Computed values

We ran ωB97M(2) with measured sublimation enthalpies on the reaction 1/2 [RhCl(PF3)2]2(g) + 1/6 SiH4(g) → Rh(s) + 2 PF3(g) + 1/6 SiCl2(g) + 2/3 HCl(g) (remark: the same calculation in ωB97M-V missed its lab check) and found that its reaction enthalpy at 298 K is 1.07 eV.
When the reaction Mo((CH3)3CN)2(N(CH3)2)2(g) + 12 H2O(g) → Mo(s) + 12 CO(g) + 27 H2(g) + 2 N2(g) is calculated with ωB97M(2) with measured sublimation enthalpies (remark: the same calculation in ωB97M-V missed its lab check), the reaction enthalpy at 298 K is 17.80 eV.
We ran ωB97M-V with measured sublimation enthalpies on the reaction RuOF4(g) + 2 NH3(g) → Ru(s) + N2(g) + H2O(g) + 4 HF(g) (remark: this method missed its lab check) and found that its reaction enthalpy at 298 K is -5.41 eV.